[PBEsol+D3(BJ)] Se (space group Pm-3m, cubic), Br substitutional, 1 out of 32 (remark: doubtful: it includes the strain energy of another functional's geometry): ΔE_sub = -0.15 eV